DFT results

Calculations on a P<sub>S</sub> center (site 2 of 2) in Ge<sub>3</sub>S<sub>2</sub>Se (space group No. 11) (1-in-8 replacement) with HSE06 hybrid DFT yield a calculated E<sub>LUMO</sub> − E<sub>HOMO</sub> of 0.000 eV. With DFT (PBEsol), we obtain for the (110) surface of Sc2IrCo (space group Fm-3m) (4.4 Å film) a work function Φ of 3.75 eV. With DFT (PBEsol), we obtain for ZnAu<sub>2</sub>Ca<sub>2</sub> (space group No. 127) a heat of formation of -0.58 eV/atom. With r2SCAN meta-GGA, we obtain for a neutral Pd<sub>Cu</sub> center in CuPdHf<sub>4</sub> (space group No. 123) (pure-element reservoirs, 54-atom supercell) a formation energy of -1.07 eV. With r2SCAN meta-GGA, we obtain for a neutral Ga vacancy in Sc2CoGa (space group P4/mmm) (32-atom cell, from the pure elements) a formation energy of 1.91 eV. Calculations on a (001)-oriented surface of tolovkite (IrSbS) (15.1 Å thick) with PET-OMat-S (machine-learned potential) yield an E<sub>surf</sub> of 1.05 J m⁻². Calculations on an In<sub>Sn</sub> center in SnTlCl<sub>3</sub> (space group No. 148) (1-in-6 replacement) with DFT-LDA yield a net μ<sub>spin</sub> per cell of 1 μB and a highest spin moment of any atom of 0.251 μB. With rVV10, we obtain for CaHOF (space group No. 31) a calculated bandgap energy of 4.78 eV. Calculations on a S<sub>O</sub> center (site 1 of 4) in ZrPbSc<sub>2</sub>O<sub>6</sub> (space group No. 31) (1-in-24 replacement) with HSE06 hybrid DFT yield a unit-cell parameter a of 7.934 angstrom, a b-axis length of 5.881 angstrom, a unit cell dimension c of 5.501 angstrom, an average distance from the dopant site to its 3 nearest neighbors of 2.452 angstrom and a relative change in mean atomic volume of 2.885 %. With r2SCAN+D3(BJ), we obtain for a neutral V<sub>S</sub> center in Hf<sub>2</sub>STe<sub>3</sub> (space group No. 12) (supercell of 36 atoms) an average outward relaxation of the first-neighbor shell around the defect of 0.433 angstrom and a max. displacement of host atoms of 0.481 angstrom. With mBEEF, we obtain for CuTe<sub>2</sub>Se<sub>2</sub> (space group No. 15) (remark: doubtful: it includes the strain energy of another functional's geometry) a heat of formation of 0.03 eV/atom. Calculations on Sn substituting for Al (site 3 of 4) in Ga3Al5As8 (space group Cm) (1 in 20) with HSE06 hybrid DFT yield a calculated largest spacing between adjacent energy levels near the Fermi level of 1.783 eV and a calculated E<sub>LUMO</sub> − E<sub>HOMO</sub> of 0.000 eV.